Simulation summary

## Rh on Ni's site in amorphous Ni55W45, mean over sites
PBEsol on r2SCAN geometries results
remark: not checked against measurements; a learned potential made the glass; some hops end in hardly any well; sites were chosen for an easy hop of the host's atom
migration energy for exchange with a neighbouring Ni vacancy: 0.75 eV

## Sb substituting for Ni in amorphous Zr₆₁Ni₃₉, average over sites
DFT (r2SCAN) results
remark: not checked against measurements; a learned potential made the glass; some hops end in hardly any well; only 2 sites gave a value; sites were chosen for an easy hop of the host's atom
migration energy for exchange with a neighbouring Ni vacancy: 0.22 eV

## Al substituting for Ni in amorphous Ni₅₅W₄₅, average over sites
DFT (r2SCAN) results
remark: not checked against measurements; a learned potential made the glass; only 1 site gave a value; sites were chosen for an easy hop of the host's atom
migration energy for exchange with a neighbouring Ni vacancy: 0.09 eV

## Mo substituting for Ni in amorphous Ni₅₅W₄₅, average over sites
RPBE on r2SCAN geometries results
remark: not checked against measurements; a learned potential made the glass; only 1 site gave a value; sites were chosen for an easy hop of the host's atom
migration energy for exchange with a neighbouring Ni vacancy: 0.17 eV